DFT results

formula; system; functional; remark; defect relaxation volume in charge state -1 at E_F = E_VBM [Å³]; V_rel (q = -1, E_F = CBM) [Å³]
m-HfO₂; Cu at the Hf position, in its lowest form at each charge; r²SCAN; "the spin is unsure; not checked against measurements"; -1.2; -2.0